Relaxed structures from a DFT study of As on Si's site next to Mg on Si's site in SiO2 (P3221)

They can include metastable forms and reference structures, such as a clean host or a free molecule. Learned potentials proposed many of the starting structures, and made any amorphous part.

A periodic cell (AsMgO96Si46, net moment 1 μB), relaxed in HSE06:
144
Lattice="-12.4556 4.3147 0 -2.4911 -12.9442 0 7.4733 4.3147 10.9336" pbc="T T T"
Si -6.177 -10.657 -0.001
Si -8.577 -6.399 0.02
Si -1.231 -2.051 0.03
Mg -13.637 -6.029 0.059
O -11.822 -6.123 0.52
O -2.298 -6.091 0.586
O -4.702 -10.334 0.66
O -7.13 -6.088 0.656
O -4.785 -1.852 0.707
O -7.193 2.428 0.715
O -12.253 2.533 0.705
O -9.828 -1.808 0.755
O -4.702 -6.833 1.145
O -12.306 -2.635 1.074
O -7.303 -2.495 1.07
O -9.739 1.849 1.087
O -9.48 -6.974 1.233
O -2.286 -2.474 1.178
O -4.679 1.851 1.182
O -2.186 -11.162 1.482
Si -1.282 -6.601 1.727
Si -10.974 -6.662 1.773
Si -6.136 -6.575 1.83
Si -3.738 -2.291 1.847
Si -8.701 -2.238 1.824
Si -11.166 2.068 1.799
As -3.71 -10.864 1.918
Si -6.135 2.049 1.861
O -11.618 -7.982 2.439
O -6.645 -7.944 2.517
O -1.845 -7.934 2.471
O -11.633 0.681 2.475
O -1.921 0.666 2.486
O -4.2 -3.654 2.563
O -9.128 -3.605 2.557
O -6.573 0.675 2.57
O -1.086 -5.433 2.835
O -10.921 -5.505 2.909
O -8.524 -1.062 2.914
O 1.408 -1.098 2.923
O -6.053 -5.444 2.98
O -3.675 -1.147 2.995
O -6.04 3.225 2.958
O -3.797 -9.671 3.118
Si -10.054 -4.359 3.637
Si -0.124 -4.36 3.563
Si -10.087 4.335 3.572
Si -7.567 -8.629 3.653
Si -2.68 -8.578 3.682
Si -5.146 -4.318 3.69
Si -2.74 -0.063 3.708
Si -7.574 0.009 3.65
O -11.06 -3.31 4.334
O -1.03 -3.252 4.308
O -8.503 1.141 4.318
O 1.452 1.142 4.281
O -8.472 -7.528 4.395
O -3.577 -7.48 4.415
O -6.093 -3.217 4.388
O -3.613 1.039 4.461
O -1.708 -9.321 4.721
O 0.804 -5.091 4.659
O -1.66 -0.73 4.689
O -4.124 3.595 4.743
O -9.165 3.663 4.706
O -9.108 -5.01 4.768
O -4.216 -4.979 4.831
O -6.675 -0.695 4.784
Si 1.284 -6.43 5.412
Si -1.153 -2.087 5.414
Si -8.649 2.318 5.414
Si 1.293 2.258 5.428
Si -8.646 -6.367 5.498
Si -3.711 -6.329 5.538
Si -6.191 -2.049 5.505
Si -3.706 2.254 5.528
O -9.746 -1.85 6.107
O 0.26 -1.798 6.126
O -7.221 2.66 6.073
O -2.275 -6.062 6.207
O -4.741 -1.808 6.169
O -2.277 2.477 6.229
O 2.698 2.538 6.161
O -7.251 -6.089 6.253
O 0.211 -6.85 6.542
O -2.231 -2.525 6.521
O 2.756 -2.466 6.544
O 0.216 1.76 6.519
O -4.79 1.854 6.639
O -7.262 6.123 6.578
O -4.76 -6.834 6.651
O -7.247 -2.454 6.654
Si -1.184 -6.558 7.285
Si -3.642 -2.282 7.254
Si -8.703 -2.182 7.299
Si 1.335 -2.226 7.259
Si -1.169 2.006 7.307
Si -6.254 2.136 7.256
Si 3.773 2.089 7.28
Si -6.181 -6.559 7.364
O -4.076 -3.689 7.906
O -6.86 0.792 7.862
O -1.687 -7.914 7.991
O 3.311 -7.86 8.048
O 0.858 -3.6 7.957
O -1.619 0.643 8.035
O 3.296 0.743 8.02
O -4.189 5.033 8.076
O -0.994 -5.413 8.4
O 3.769 -5.288 8.354
O -3.491 -1.148 8.386
O 1.434 -1.061 8.371
O -0.992 3.165 8.412
O -6.128 3.276 8.39
O 3.917 3.274 8.368
O -5.997 -5.396 8.469
Si 2.368 -8.603 9.115
Si -4.945 -4.343 9.095
Si -0.066 -4.29 9.079
Si 4.653 -4.108 9.059
Si -2.581 -0.053 9.138
Si 2.319 0.063 9.112
Si -5.161 4.311 9.146
Si -0.101 4.306 9.11
O 3.645 -2.924 9.573
O 1.335 1.178 9.735
O -1.001 -3.192 9.785
O -3.527 1.065 9.804
O -1.083 5.351 9.833
O 1.425 -7.525 9.862
O -5.782 -3.217 9.888
O -6.097 5.402 9.873
O -3.962 -5.05 10.148
O 0.851 -4.982 10.219
O -4.251 3.556 10.239
O 5.766 3.619 10.235
O 0.86 3.681 10.244
O -1.682 -0.733 10.294
O 3.176 -0.532 10.344
O -6.98 -0.249 10.299
Si 3.706 -1.968 10.871
Si -3.743 2.194 10.932
Si 1.263 2.275 10.914
Si -1.143 6.533 10.927

A periodic cell (AsMgO96Si46, charge -1), relaxed in HSE06:
144
Lattice="-12.4556 4.3147 0 -2.4911 -12.9442 0 7.4733 4.3147 10.9336" pbc="T T T"
Si -13.657 -6.399 0.006
Si -8.677 -6.374 0.007
Si -1.14 -2.01 0.01
Si -6.134 -2.073 0.061
Si -11.191 -2.034 0.083
O -2.23 -6.268 0.604
O -12.151 2.658 0.604
O -4.733 -10.445 0.677
O -12.239 -6.11 0.715
O -7.261 -6.101 0.727
O -9.736 -1.792 0.747
O -7.162 2.55 0.659
O -4.725 -1.778 0.78
O -2.27 -11.176 1.121
O -4.765 -6.854 1.086
O -9.748 -6.842 1.12
O -2.204 -2.435 1.149
O -4.72 1.789 1.1
O -9.661 1.938 1.083
O -12.237 -2.561 1.175
O -7.233 -2.527 1.155
Si -11.149 2.024 1.744
Si -3.704 -10.952 1.82
Si -1.266 -6.73 1.847
Si -11.172 -6.584 1.825
Si -6.161 -6.556 1.818
Si -8.659 -2.237 1.846
Si -6.14 2.073 1.809
Si -3.618 -2.229 1.884
O -11.63 0.632 2.228
O -1.761 -8.228 2.312
O -11.662 -7.934 2.535
O -6.643 -7.908 2.549
O -4.091 -3.634 2.514
O -1.718 0.617 2.482
O -6.653 0.725 2.528
O -9.134 -3.596 2.583
O -11.005 -5.423 2.942
O -5.991 -5.392 2.919
O 1.426 -1.142 2.909
O -6.006 3.23 2.928
O -3.625 -9.864 3.008
O -8.509 -1.086 2.96
O -3.563 -1.099 3.037
O -1.336 -5.798 3.088
Mg -0.38 -4.256 3.546
Si -2.62 -8.732 3.575
Si -10.079 -4.326 3.65
Si -5.007 -4.329 3.635
Si -10.117 4.267 3.62
Si -7.598 -8.591 3.65
Si -7.567 0.015 3.654
Si -2.641 0.057 3.692
O -3.606 1.239 4.247
O -3.521 -7.601 4.293
O -8.564 -7.476 4.308
O -11.114 -3.234 4.312
O -1.395 -2.902 4.32
O -5.928 -3.219 4.358
O 1.402 1.046 4.35
O -8.492 1.093 4.398
O -1.659 -9.367 4.715
O -4.108 -5.065 4.746
O -6.629 -0.71 4.75
O -9.147 3.614 4.738
O -9.179 -4.977 4.816
O -4.214 3.705 4.825
O 0.825 -4.865 5.006
O -1.763 -0.411 4.956
Si -3.626 -6.446 5.41
Si 1.274 2.214 5.447
Si -8.673 -6.369 5.476
As 1.296 -6.325 5.481
Si -6.086 -2.051 5.452
Si -1.266 -1.888 5.483
Si -8.678 2.27 5.481
Si -3.715 2.302 5.454
O -9.58 -1.919 6.07
O 0.226 -1.704 6.134
O -2.207 -6.233 6.16
O -7.239 -6.143 6.17
O -4.69 -1.707 6.162
O -2.301 2.535 6.191
O 2.7 2.478 6.159
O -7.27 2.561 6.211
O -4.727 -6.881 6.523
O -7.134 -2.569 6.582
O 2.699 -2.493 6.589
O -4.785 1.793 6.553
O 0.197 1.794 6.572
O -7.252 6.099 6.581
O 0.321 -6.977 6.71
O -2.188 -2.296 6.776
Si -6.13 -6.592 7.264
Si -1.176 -6.619 7.322
Si -8.558 -2.34 7.277
Si 1.253 -2.207 7.251
Si -3.67 -2.149 7.336
Si 3.774 2.045 7.279
Si -6.182 2.084 7.3
Si -1.222 2.055 7.29
O -9.112 -3.672 7.968
O 0.785 -3.574 7.979
O -4.179 -3.543 7.958
O -6.668 0.721 8.011
O -1.716 0.713 8.027
O 3.305 0.696 8.01
O -4.129 5.023 8.03
O -1.615 -7.975 8.051
O 3.954 -5.455 8.337
O -5.971 -5.404 8.343
O -1.034 -5.414 8.373
O 1.406 -1.073 8.4
O -6.012 3.244 8.404
O -1.043 3.214 8.405
O 3.906 3.23 8.367
O -3.669 -1.024 8.497
Si 2.368 -8.637 9.088
Si -5.058 -4.298 9.074
Si -0.117 -4.295 9.096
Si -7.602 -0.027 9.091
Si 2.383 -0.022 9.123
Si -5.083 4.336 9.144
Si -0.098 4.284 9.143
Si -2.65 0.036 9.157
O 1.442 -7.503 9.76
O -6.021 -3.256 9.838
O 3.84 -3.306 9.781
O -1.063 -3.229 9.84
O -6.029 5.442 9.833
O -1.011 5.415 9.823
O -3.549 1.143 9.881
O 1.489 1.075 9.892
O -4.041 -4.981 10.117
O 0.828 -5.005 10.199
O 3.34 -0.76 10.184
O -6.677 -0.746 10.193
O -1.693 -0.7 10.233
O 5.774 3.633 10.211
O -4.174 3.628 10.262
O 0.828 3.582 10.26
Si 1.315 -6.37 10.906
Si 3.796 -2.132 10.896
Si -1.126 6.619 10.898

A periodic cell (AsMgO96Si46, net moment 1 μB), relaxed in DD-r2SCAN (41.7% exact exchange):
144
Lattice="-12.2604 4.2471 0 -2.4521 -12.7414 0 7.3562 4.2471 10.7833" pbc="T T T"
Si -10.985 -2.052 0.011
Si -8.51 2.23 0.014
Si -8.423 -6.277 0.061
Mg -13.236 -5.906 0.064
O -4.608 -10.231 0.649
O -6.932 -6.017 0.59
O -2.189 -5.984 0.56
O -11.498 -5.92 0.58
O -11.989 2.472 0.64
O -9.57 -1.773 0.7
O -4.65 -1.798 0.657
O -7.07 2.47 0.658
O -12.021 -2.539 1.125
O -7.104 -2.478 1.134
O -9.535 1.744 1.135
O -4.548 -6.736 1.175
O -2.193 -2.459 1.152
O -4.607 1.786 1.166
O -2.097 -11.105 1.299
O -9.235 -6.801 1.336
Si -1.214 -6.508 1.715
As -3.57 -10.784 1.829
Si -10.76 -6.509 1.805
Si -6 -6.496 1.798
Si -3.642 -2.271 1.802
Si -8.529 -2.244 1.819
Si -10.974 2.002 1.787
Si -6.057 2.018 1.813
O -11.42 -7.866 2.397
O -1.758 -7.868 2.385
O 0.76 -3.603 2.443
O -6.528 -7.857 2.456
O -9.005 -3.605 2.496
O -4.126 -3.622 2.497
O -1.788 0.575 2.454
O -6.559 0.654 2.467
O -1.105 -5.389 2.868
O -8.419 -1.105 2.939
O 1.385 -1.097 2.892
O -5.957 3.146 2.937
O -3.615 -9.626 3.034
O -5.963 -5.382 2.952
O -3.599 -1.15 2.954
O -10.729 -5.493 3.068
Si -9.934 4.288 3.517
Si -7.477 -8.473 3.591
Si -2.596 -8.469 3.595
Si -9.89 -4.281 3.648
Si -5.064 -4.253 3.634
Si -0.172 -4.283 3.552
Si -7.496 0.017 3.6
Si -2.696 -0.05 3.655
O -3.518 -7.355 4.247
O -1.08 -3.158 4.239
O -8.41 1.152 4.249
O 1.391 1.161 4.184
O -8.384 -7.346 4.259
O -10.869 -3.183 4.278
O -5.982 -3.131 4.307
O -3.563 1.111 4.295
O -1.658 -9.122 4.703
O 0.749 -4.943 4.679
O -1.718 -0.686 4.739
O -6.562 -0.63 4.726
O -9.062 3.644 4.694
O -4.105 3.608 4.73
O -4.154 -4.899 4.788
O -8.923 -4.836 4.803
Si -3.612 -6.263 5.412
Si 1.294 -6.273 5.374
Si -8.484 -6.244 5.412
Si -6.072 -1.979 5.421
Si -1.166 -2.047 5.386
Si -3.649 2.247 5.43
Si 1.297 2.242 5.358
Si -8.528 2.301 5.361
O -9.533 -1.753 6.019
O 0.257 -1.773 6.045
O -7.093 2.615 5.99
O -7.048 -6.063 6.089
O -2.177 -6.016 6.065
O -4.622 -1.745 6.063
O -2.216 2.438 6.105
O 2.714 2.469 6.051
O -4.604 -6.821 6.539
O 0.286 -6.727 6.535
O -2.184 -2.544 6.518
O 2.721 -2.435 6.501
O -4.695 1.785 6.539
O 0.252 1.758 6.47
O -7.079 6.015 6.522
O -7.083 -2.4 6.588
Si -6.043 -6.609 7.196
Si -1.144 -6.487 7.196
Si -8.543 -2.169 7.21
Si -3.599 -2.242 7.186
Si 1.299 -2.213 7.187
Si -6.152 2.04 7.152
Si -1.151 1.971 7.209
Si 3.747 2.004 7.183
O -6.781 0.691 7.694
O -4.16 -3.605 7.833
O -4.137 4.787 7.847
O -1.651 -7.846 7.862
O 3.235 -7.8 7.863
O 0.79 -3.575 7.853
O -1.613 0.608 7.9
O 3.246 0.659 7.879
O -1.048 -5.358 8.326
O 3.71 -5.288 8.333
O -3.46 -1.154 8.338
O 1.375 -1.076 8.31
O -6.043 3.104 8.344
O -1.029 3.113 8.327
O 3.847 3.148 8.301
O -5.907 -5.514 8.359
Si -5 -4.358 8.942
Si 4.604 -4.086 8.95
Si 2.323 -8.489 8.975
Si -0.124 -4.232 8.987
Si -2.539 -0.048 9.042
Si 2.273 0.05 8.999
Si -5.083 4.192 9.001
Si -0.135 4.256 8.991
O -6.037 -3.166 9.472
O 3.623 -2.897 9.458
O 1.326 1.2 9.586
O -1.071 5.39 9.624
O 1.391 -7.397 9.682
O -1.052 -3.143 9.684
O -3.472 1.089 9.656
O -5.978 5.349 9.65
O 0.811 -4.895 10.112
O -4.159 3.551 10.134
O 5.701 3.594 10.106
O -4.127 -4.887 10.152
O -1.611 -0.68 10.18
O 3.133 -0.521 10.225
O -6.775 -0.249 10.15
O 0.77 3.654 10.167
Si 3.697 -1.935 10.735
Si 1.279 -6.255 10.78
Si 6.186 2.228 10.78
Si 1.262 2.262 10.781

A periodic cell (AsMgO96Si46, charge -1), relaxed in DD-r2SCAN (41.7% exact exchange):
144
Lattice="-12.2604 4.2471 0 -2.4521 -12.7414 0 7.3562 4.2471 10.7833" pbc="T T T"
Si -13.429 -6.278 0.002
Si -8.525 -6.256 0.011
Si -1.107 -1.965 0.011
Si -11.003 -1.985 0.078
Si -6.027 -2.017 0.056
O -4.612 -10.292 0.639
O -2.15 -6.156 0.575
O -7.007 2.507 0.616
O -11.913 2.597 0.568
O -11.998 -6.021 0.664
O -7.091 -6.009 0.672
O -9.537 -1.768 0.694
O -4.606 -1.747 0.729
O -2.185 -11.017 1.136
O -4.636 -6.761 1.115
O -4.603 1.753 1.125
O -9.461 1.869 1.101
O -9.542 -6.725 1.155
O -12.001 -2.524 1.193
O -7.073 -2.502 1.168
O -2.127 -2.4 1.165
Si -10.954 1.947 1.718
Si -3.625 -10.808 1.796
Si -1.227 -6.639 1.825
Si -10.986 -6.503 1.803
Si -6.049 -6.483 1.793
Si -8.51 -2.239 1.814
Si -6.036 2.011 1.786
Si -3.549 -2.211 1.859
O -11.457 0.562 2.161
O -1.741 -8.124 2.259
O -1.699 0.569 2.429
O -11.496 -7.858 2.46
O -6.567 -7.833 2.473
O -9.017 -3.601 2.492
O -4.051 -3.608 2.45
O -6.576 0.663 2.454
O -10.877 -5.376 2.944
O -5.921 -5.351 2.915
O 1.393 -1.183 2.899
O -5.946 3.134 2.926
O -3.574 -9.743 2.989
O -8.398 -1.132 2.96
O -3.536 -1.105 3.019
O -1.329 -5.739 3.074
Si -2.595 -8.593 3.525
Mg -0.392 -4.192 3.497
Si -7.509 -8.465 3.598
Si -9.95 -4.263 3.595
Si -4.955 -4.264 3.587
Si -7.479 0.003 3.601
Si -2.619 0.051 3.643
Si -9.982 4.189 3.566
O -3.495 -7.456 4.202
O -8.451 -7.328 4.219
O -10.936 -3.127 4.219
O -1.392 -2.822 4.225
O 1.354 1.06 4.246
O -3.564 1.245 4.166
O -5.869 -3.139 4.268
O -8.397 1.102 4.293
O -1.644 -9.183 4.681
O -4.061 -4.952 4.714
O -6.547 -0.661 4.723
O -9.027 3.592 4.709
O -9.06 -4.867 4.777
O -4.168 3.675 4.785
O -1.751 -0.381 4.913
O 0.801 -4.747 4.959
Si -3.557 -6.331 5.333
Si -8.524 -6.249 5.398
As 1.291 -6.193 5.401
Si -5.986 -2.002 5.381
Si -1.233 -1.846 5.404
Si -8.535 2.245 5.402
Si 1.269 2.193 5.367
Si -3.64 2.285 5.38
O -2.134 -6.139 6.049
O -7.082 -6.033 6.046
O -9.406 -1.869 5.974
O 0.26 -1.681 6.019
O 2.706 2.43 6.037
O -4.578 -1.69 6.051
O -7.109 2.505 6.077
O -2.217 2.506 6.07
O -4.613 -6.783 6.464
O -6.993 -2.526 6.526
O 2.697 -2.462 6.534
O -4.658 1.761 6.502
O 0.239 1.758 6.513
O -7.089 5.999 6.527
O 0.355 -6.855 6.624
O -2.115 -2.283 6.698
Si -6.026 -6.513 7.16
Si -1.142 -6.546 7.218
Si -8.423 -2.323 7.185
Si -3.596 -2.153 7.232
Si 1.242 -2.201 7.154
Si -6.074 2.019 7.195
Si -1.189 2 7.189
Si 3.73 1.98 7.179
O -9.001 -3.657 7.82
O 0.75 -3.563 7.842
O -4.122 -3.544 7.813
O -1.592 -7.908 7.899
O 3.239 0.627 7.859
O -6.584 0.654 7.855
O -1.714 0.662 7.881
O -4.102 4.898 7.869
O -5.9 -5.368 8.27
O -1.037 -5.381 8.301
O 3.862 -5.413 8.276
O 1.357 -1.101 8.323
O -5.957 3.145 8.323
O -1.046 3.122 8.327
O 3.821 3.126 8.296
O -3.621 -1.063 8.407
Si 2.307 -8.511 8.967
Si -5.005 -4.234 8.95
Si -0.14 -4.238 8.979
Si -7.507 -0.027 8.969
Si -2.632 0.028 9.03
Si 2.319 -0.023 8.998
Si -0.116 4.218 9.014
Si -5.035 4.259 9.01
O 1.394 -7.362 9.6
O -5.958 -3.156 9.648
O 3.769 -3.2 9.612
O -1.01 5.386 9.626
O -1.077 -3.153 9.68
O -3.526 1.149 9.71
O 1.442 1.113 9.7
O -5.96 5.385 9.664
O -4.017 -4.854 10.04
O 0.8 -4.896 10.099
O -6.593 -0.688 10.098
O -1.681 -0.654 10.127
O 3.254 -0.702 10.099
O -4.125 3.601 10.139
O 5.677 3.613 10.105
O 0.785 3.577 10.169
Si -1.097 6.533 10.747
Si 1.308 -6.259 10.762
Si 3.753 -2.072 10.755

A periodic cell (AsMgO96Si46, net moment 1 μB), relaxed in r2SCAN:
144
Lattice="-12.2978 4.2601 0 -2.4596 -12.7802 0 7.3787 4.2601 10.8319" pbc="T T T"
Si -8.464 -6.281 0.031
Si -11.023 -2.058 0.003
Si -1.165 -2.006 0.012
O -4.577 -10.215 0.608
O -6.979 -6.019 0.606
O -2.185 -5.996 0.569
O -11.611 -5.863 0.625
O -4.635 -1.787 0.638
O -12.004 2.489 0.646
O -7.057 2.495 0.624
O -9.581 -1.787 0.674
O -12.043 -2.573 1.145
O -7.096 -2.5 1.146
O -4.57 -6.766 1.192
O -2.174 -2.479 1.189
O -9.525 1.766 1.158
O -4.583 1.813 1.198
O -9.328 -6.847 1.282
O -2.078 -11.115 1.434
Si -1.214 -6.548 1.738
Si -10.824 -6.535 1.837
Si -6.039 -6.53 1.816
Si -8.543 -2.262 1.815
Si -3.65 -2.296 1.812
Si -10.987 1.994 1.798
Si -6.071 2.02 1.809
As -3.606 -10.805 1.87
O -11.495 -7.901 2.396
O -6.572 -7.918 2.447
O -1.784 -7.924 2.39
O -11.506 0.602 2.431
O -6.57 0.625 2.439
O -1.874 0.554 2.408
O -4.15 -3.683 2.46
O -9.025 -3.65 2.478
O -1.109 -5.43 2.912
O -6.013 -5.428 3
O -3.644 -1.198 3.011
O -8.452 -1.131 2.966
O 1.372 -1.136 2.952
O -6.018 3.137 2.975
O -3.716 -9.643 3.109
O -10.796 -5.497 3.087
Si -7.525 -8.51 3.615
Si -2.636 -8.492 3.629
Si -5.09 -4.271 3.641
Si -0.167 -4.293 3.567
Si -7.508 0.01 3.606
Si -9.984 4.285 3.56
Si -9.924 -4.272 3.665
Si -2.736 -0.057 3.673
O -1.091 -3.133 4.209
O -8.441 1.162 4.241
O 1.375 1.157 4.229
O -8.442 -7.353 4.259
O -3.553 -7.344 4.26
O -10.911 -3.151 4.269
O -6.022 -3.118 4.272
O -3.618 1.114 4.312
O -1.681 -9.138 4.748
O 0.747 -4.915 4.744
O -9.056 3.677 4.733
O -4.166 -4.873 4.826
O -8.967 -4.833 4.84
O -6.559 -0.603 4.759
O -1.7 -0.64 4.754
O -4.134 3.636 4.778
Si -8.499 -6.254 5.443
Si 1.302 -6.271 5.412
Si -6.072 -1.987 5.432
Si -1.144 -2.027 5.386
Si -8.525 2.305 5.382
Si 1.307 2.258 5.405
Si -3.62 -6.252 5.452
Si -3.647 2.261 5.462
O 0.313 -1.759 6.017
O -7.065 2.601 6.002
O -7.039 -6.064 6.091
O -2.153 -6.009 6.07
O -4.604 -1.778 6.072
O -9.546 -1.739 6.054
O -2.178 2.462 6.089
O 2.756 2.508 6.061
O -4.593 -6.838 6.597
O 0.305 -6.775 6.581
O -2.134 -2.534 6.551
O 2.776 -2.455 6.552
O -7.093 -2.438 6.593
O -4.652 1.787 6.627
O 0.292 1.759 6.558
O -7.071 6.029 6.583
Si -6.051 -6.602 7.248
Si -1.147 -6.522 7.228
Si -3.588 -2.313 7.215
Si -8.548 -2.206 7.243
Si 1.316 -2.232 7.198
Si -6.138 2.042 7.202
Si -1.153 1.972 7.245
Si 3.767 2.01 7.222
O -6.761 0.667 7.746
O -4.066 -3.736 7.806
O 0.794 -3.619 7.837
O -1.679 -7.904 7.862
O 3.242 -7.863 7.879
O -1.645 0.582 7.894
O 3.248 0.632 7.877
O -4.152 4.8 7.869
O -5.945 -5.514 8.424
O -1.056 -5.406 8.392
O 3.746 -5.342 8.401
O -3.492 -1.211 8.394
O 1.357 -1.106 8.357
O -6.084 3.117 8.406
O -1.075 3.102 8.399
O 3.837 3.137 8.379
Si 2.321 -8.512 9.029
Si -5.048 -4.289 8.982
Si -0.126 -4.244 9.008
Si 4.631 -4.114 8.994
Si 2.272 0.042 9.025
Si -5.105 4.226 9.046
Si -0.158 4.269 9.03
Si -2.583 -0.056 9.057
O -6.014 -3.112 9.44
O 3.63 -2.936 9.52
O 1.321 1.208 9.609
O 1.377 -7.385 9.702
O -1.061 -3.118 9.674
O -3.53 1.099 9.663
O -6.018 5.394 9.683
O -1.099 5.419 9.653
O -4.118 -4.854 10.191
O 0.823 -4.858 10.172
O -1.644 -0.645 10.236
O -6.765 -0.225 10.238
O -4.179 3.587 10.203
O 5.703 3.642 10.198
O 0.776 3.686 10.217
O 3.149 -0.519 10.265
Si 1.296 -6.242 10.825
Si 3.708 -1.941 10.797
Mg -5.986 -1.817 10.817
Si 1.28 2.278 10.82
Si -1.151 6.538 10.821

A periodic cell (AsMgO96Si46, net moment 1 μB), relaxed in HSEsol:
144
Lattice="-12.3311 4.2716 0 -2.4662 -12.8149 0 7.3987 4.2716 10.8366" pbc="T T T"
Si -6.1 -10.543 0.007
Si -8.483 -6.33 0.025
Si -1.197 -2.018 0.032
Si -8.512 2.212 0.002
Mg -13.49 -5.925 0.078
O -11.673 -6.078 0.482
O -4.611 -10.25 0.632
O -7.026 -6.037 0.632
O -2.246 -6.014 0.559
O -9.685 -1.797 0.72
O -4.687 -1.822 0.666
O -7.07 2.407 0.678
O -12.079 2.498 0.67
O -12.152 -2.62 1.086
O -7.177 -2.484 1.097
O -9.588 1.804 1.122
O -9.356 -6.919 1.249
O -4.618 -6.786 1.153
O -2.216 -2.464 1.198
O -4.586 1.812 1.21
O -2.12 -11.061 1.492
Si -1.264 -6.557 1.709
Si -10.861 -6.627 1.752
Si -6.06 -6.541 1.815
Si -3.682 -2.289 1.827
Si -8.595 -2.25 1.81
Si -11.032 2.013 1.789
Si -6.056 1.999 1.849
As -3.651 -10.785 1.904
O -11.516 -7.949 2.39
O -1.84 -7.896 2.42
O -11.521 0.621 2.425
O -1.888 0.612 2.443
O -6.58 -7.916 2.469
O -4.173 -3.655 2.504
O -9.041 -3.629 2.495
O -6.525 0.619 2.513
O -1.095 -5.42 2.846
O -10.845 -5.486 2.902
O -8.458 -1.104 2.932
O 1.38 -1.134 2.935
O -6.001 -5.435 2.986
O -3.647 -1.171 2.995
O -5.992 3.147 2.972
O -3.771 -9.615 3.115
Si -0.139 -4.326 3.536
Si -9.998 4.278 3.548
Si -7.502 -8.553 3.627
Si -9.975 -4.328 3.599
Si -7.512 -0.007 3.623
Si -2.667 -8.503 3.651
Si -5.103 -4.285 3.656
Si -2.721 -0.067 3.679
O -1.041 -3.189 4.23
O 1.42 1.14 4.227
O -8.404 -7.429 4.324
O -10.962 -3.245 4.256
O -6.049 -3.172 4.324
O -8.436 1.143 4.255
O -3.563 -7.39 4.354
O -3.597 1.062 4.378
O -1.692 -9.206 4.708
O 0.779 -5.007 4.666
O -1.659 -0.692 4.698
O -4.091 3.595 4.749
O -9.072 3.651 4.698
O -9.043 -4.939 4.759
O -4.166 -4.899 4.811
O -6.607 -0.663 4.774
Si 1.294 -6.355 5.368
Si -1.123 -2.059 5.369
Si 1.306 2.244 5.386
Si -8.541 2.299 5.371
Si -8.54 -6.293 5.452
Si -3.648 -6.253 5.491
Si -6.108 -2.025 5.46
Si -3.649 2.239 5.482
O -9.595 -1.827 6.023
O 0.307 -1.789 6.038
O -7.096 2.616 5.992
O -2.192 -6.008 6.114
O -4.642 -1.803 6.082
O -2.201 2.439 6.139
O 2.732 2.51 6.071
O -7.124 -6.019 6.162
O 0.27 -6.802 6.526
O -2.154 -2.527 6.502
O 2.778 -2.451 6.526
O 0.275 1.741 6.512
O -4.658 -6.755 6.634
O -7.126 -2.439 6.633
O -4.691 1.812 6.62
O -7.13 6.046 6.566
Si -1.146 -6.522 7.223
Si -3.582 -2.292 7.193
Si -8.595 -2.181 7.239
Si 1.339 -2.228 7.2
Si -1.135 1.964 7.25
Si 3.76 2.04 7.221
Si -6.167 2.084 7.196
Si -6.098 -6.499 7.304
O -4.036 -3.7 7.816
O -6.791 0.739 7.777
O -1.675 -7.885 7.883
O 3.271 -7.824 7.946
O 0.845 -3.606 7.866
O -1.6 0.594 7.942
O 3.256 0.686 7.916
O -4.151 4.954 7.972
O 3.723 -5.272 8.321
O -3.466 -1.175 8.34
O 1.389 -1.08 8.327
O -6.078 3.207 8.343
O 3.864 3.197 8.335
O -5.96 -5.361 8.435
O -0.996 -5.403 8.364
O -1.011 3.104 8.375
Si 2.333 -8.523 9.04
Si -4.912 -4.289 9.029
Si -0.079 -4.256 9.007
Si 4.593 -4.066 8.987
Si 2.279 0.057 9.031
Si -0.116 4.262 9.029
Si -2.564 -0.063 9.061
Si -5.119 4.268 9.062
O 3.59 -2.867 9.458
O 1.312 1.199 9.619
O 1.39 -7.423 9.741
O -1.015 -3.141 9.673
O -3.509 1.074 9.686
O -1.085 5.344 9.705
O -6.052 5.379 9.749
O -5.731 -3.119 9.766
O -3.948 -4.953 10.12
O 0.834 -4.901 10.173
O -1.67 -0.699 10.24
O -4.211 3.553 10.178
O 5.705 3.621 10.186
O 0.832 3.678 10.189
O 3.127 -0.505 10.28
O -6.929 -0.192 10.254
Si 3.679 -1.94 10.773
Si -3.691 2.182 10.833
Si 1.27 2.269 10.818
